Simulation summary

Cd$_{2}$AsI in P3m1 was studied in PBE+D3(BJ), where its bulk modulus equals 28 GPa. TaSi$_{7}$C$_{8}$ in R3m was studied in PET-OMat-S (machine-learned potential), where its elastic constant C44 equals 85.84 GPa.